DFT results

transition-state theory on HSE06-D3(BJ)//r2SCAN+rVV10 run on amorphous HfO2 with 6.7 OH per nm², reaction Hf(NMe2)4 → HfC8H24N4(H)* (in which the surface's O-H bond parts, with what it took from the surface in brackets; Hf(NMe2)4 = tetrakis(dimethylamido)hafnium) at a full inhibitor layer of 1-hexyne (bound by BuCCH + OH* → C6H9* + H2O; 5.0 per nm²), 1.19 nm² cell, gas at 10 Pa (remark: not checked against measurements; a higher saddle may lie on the way; a product has no bond to the surface, and might desorb; an unconfirmed saddle; one patch of a glass that a learned potential made; the inhibitors move aside, over an unknown barrier; the product can fall back, so it assumes a further step that takes 1 s; with estimated vibrations) finished: log10(r_net / s⁻¹) per site at 150 °C, competing reactions neglected = -48.7, log10(r_net / s⁻¹) per site at 250 °C, competing reactions neglected = -43.4, log10(r_net / s⁻¹) per site at 350 °C, competing reactions neglected = -39.8